Relaxed structures from a DFT study of the reaction GaCH3(g) + H* → GaH(CH3)* (insertion in a surface bond) at a surface Ge atom on H-covered Ge(111)

They can include metastable forms and reference structures, such as a clean host or a free molecule. Learned potentials proposed many of the starting structures, and made any amorphous part.

A slab (CGaGe72H21), relaxed in r2SCAN+rVV10 with the first 27 atoms held:
95
Lattice="12.0007 0 0 -6.0004 10.3929 0 0 0 30" pbc="T T F"
H 0 0 6
H 4 0 6
H 8.001 0 6
H -2 3.464 6
H 2 3.464 6
H 6 3.464 6
H -4 6.929 6
H 0 6.929 6
H 4 6.929 6
Ge 0 0 7.54
Ge 4 0 7.54
Ge 8.001 0 7.54
Ge -2 3.464 7.54
Ge 2 3.464 7.54
Ge 6 3.464 7.54
Ge -4 6.929 7.54
Ge 0 6.929 7.54
Ge 4 6.929 7.54
Ge 0 2.309 8.357
Ge 4 2.309 8.357
Ge 8.001 2.309 8.357
Ge -2 5.774 8.357
Ge 2 5.774 8.357
Ge 6 5.774 8.357
Ge -4 9.238 8.357
Ge 0 9.238 8.357
Ge 4 9.238 8.357
Ge 0.004 2.308 10.793
Ge 4.004 2.311 10.794
Ge 8.004 2.307 10.793
Ge -1.997 5.77 10.793
Ge 2.004 5.772 10.795
Ge 6.004 5.772 10.794
Ge -3.998 9.234 10.795
Ge 0.006 9.235 10.795
Ge 4.004 9.236 10.794
Ge 2.007 1.152 11.605
Ge 6.005 1.152 11.606
Ge 10.006 1.152 11.609
Ge 0.006 4.616 11.61
Ge 4.006 4.62 11.616
Ge 8.005 4.615 11.611
Ge -1.994 8.078 11.607
Ge 2.008 8.078 11.616
Ge 6.003 8.079 11.615
Ge 2.011 1.148 14.047
Ge 6.007 1.149 14.049
Ge 10.009 1.15 14.053
Ge 0.009 4.613 14.056
Ge 4.009 4.622 14.065
Ge 8.007 4.612 14.057
Ge -1.99 8.074 14.051
Ge 2.015 8.076 14.063
Ge 6.004 8.076 14.062
Ge -1.99 3.458 14.873
Ge 2.012 3.455 14.867
Ge 6.008 3.455 14.874
Ge -3.99 6.922 14.869
Ge 0.013 6.922 14.873
Ge 4.011 6.925 14.912
Ge -5.987 10.389 14.864
Ge -1.99 10.382 14.862
Ge 2.008 10.389 14.865
Ge 2.016 3.447 17.307
Ge 6.01 3.446 17.317
Ge -1.987 3.456 17.314
Ge -3.979 6.928 17.31
Ge 0.007 6.928 17.315
Ge -5.989 10.39 17.3
Ge -1.988 10.377 17.298
Ge 2.013 10.39 17.302
Ge 4.014 6.942 17.375
Ge 0.016 2.3 18.093
Ge 4.011 2.285 18.092
Ge 8.015 2.299 18.096
Ge -1.986 5.764 18.099
Ge 2.003 5.754 18.09
Ge 6.031 5.759 18.09
Ge -3.99 9.236 18.091
Ge 0.016 9.237 18.094
Ge 4.014 9.267 18.118
H 4.002 2.247 19.629
H 0.022 2.296 19.635
H 8.017 2.294 19.638
H 1.978 5.727 19.643
H 6.075 5.744 19.641
H -1.986 5.766 19.641
H -3.985 9.235 19.633
H 0.016 9.24 19.635
H 4.022 9.337 19.651
Ga 4.018 6.336 21.01
H 4.887 3.822 21.189
H 3.155 3.892 21.547
C 4.107 4.419 21.668
H 4.331 4.455 22.741

A slab (CGaGe72H21), relaxed in r2SCAN+rVV10 with the first 27 atoms held:
95
Lattice="12.0007 0 0 -6.0004 10.3929 0 0 0 30" pbc="T T F"
H 0 0 6
H 4 0 6
H 8.001 0 6
H -2 3.464 6
H 2 3.464 6
H 6 3.464 6
H -4 6.929 6
H 0 6.929 6
H 4 6.929 6
Ge 0 0 7.54
Ge 4 0 7.54
Ge 8.001 0 7.54
Ge -2 3.464 7.54
Ge 2 3.464 7.54
Ge 6 3.464 7.54
Ge -4 6.929 7.54
Ge 0 6.929 7.54
Ge 4 6.929 7.54
Ge 0 2.309 8.357
Ge 4 2.309 8.357
Ge 8.001 2.309 8.357
Ge -2 5.774 8.357
Ge 2 5.774 8.357
Ge 6 5.774 8.357
Ge -4 9.238 8.357
Ge 0 9.238 8.357
Ge 4 9.238 8.357
Ge 0.002 2.312 10.796
Ge 4.003 2.309 10.792
Ge 8.002 2.308 10.792
Ge -1.995 5.771 10.797
Ge 2.001 5.772 10.797
Ge 6.003 5.765 10.794
Ge -3.993 9.239 10.794
Ge 0.002 9.239 10.793
Ge 3.998 9.239 10.794
Ge 2.006 1.158 11.61
Ge 6.004 1.154 11.61
Ge 10.003 1.158 11.61
Ge 0.004 4.618 11.628
Ge 4.001 4.613 11.615
Ge 8.008 4.613 11.615
Ge -1.99 8.08 11.615
Ge 1.998 8.08 11.614
Ge 6.004 8.079 11.583
Ge 6.007 8.078 14.016
Ge 2.006 1.157 14.055
Ge 6.006 1.153 14.055
Ge 10.007 1.157 14.054
Ge 0.007 4.612 14.082
Ge 4 4.608 14.062
Ge 8.014 4.608 14.063
Ge -1.987 8.081 14.063
Ge 2 8.081 14.063
Ge -4 6.928 14.841
Ge 4.015 6.927 14.841
Ge 6.008 10.377 14.836
Ge 4.006 0 14.87
Ge 8.01 0 14.87
Ge -1.989 3.457 14.912
Ge 2.006 3.457 14.913
Ge 6.009 3.461 14.876
Ge 0.008 6.921 14.91
Ge 0.008 0.003 17.26
Ge 4.001 0.002 17.308
Ge 8.017 0.002 17.308
Ge 6.011 3.465 17.317
Ge -4.007 6.943 17.271
Ge 4.024 6.943 17.271
Ge -1.982 3.452 17.371
Ge 2.003 3.451 17.371
Ge 0.009 6.94 17.373
Ge 0.012 2.272 18.143
Ge 4.022 2.303 18.113
Ge 8.004 2.303 18.112
Ge -2.026 5.783 18.096
Ge 2.046 5.781 18.098
Ge 6.01 5.782 18.076
Ge -4.006 9.24 18.071
Ge 4.026 9.239 18.071
Ge 0.011 9.267 18.102
H 6.013 5.802 19.619
H -2.16 5.9 19.642
H 2.189 5.901 19.643
H -4.017 9.228 19.613
H 4.041 9.227 19.613
H 0.012 9.325 19.641
H 0.016 2.069 19.662
H 4.045 2.284 19.655
H 7.984 2.284 19.654
Ga 0.019 5.132 20.423
H 0.068 7.686 21.113
C 0.015 6.736 21.65
H -0.896 6.738 22.254
H 0.873 6.681 22.327
